Computed values

Task: estimate the PBEsol+DMFT at 600 K with a fixed double counting, paramagnetic result for Mn4AsTe3 in P-6m2, hexagonal (double counting: fixed, kelvin: 600).
Answer: paramagnet's gap by DMFT 0.0 eV, paramagnet's largest lasting local moment along one axis by DMFT 4.0 μB and largest instantaneous local moment along one axis by DMFT 4.12 μB

Task: estimate the PBEsol+DMFT at 600 K with a fixed double counting, paramagnetic result for Ni5ZnP in P4/mmm, tetragonal (double counting: fixed, kelvin: 600).
Answer: paramagnet's gap by DMFT 0.0 eV, mass enhancement by DMFT 1.4, electronic heat capacity coefficient γ by DMFT, per formula unit 14.2 mJ/(mol K²), paramagnet's largest lasting local moment along one axis by DMFT 0.2 μB and largest instantaneous local moment along one axis by DMFT 0.97 μB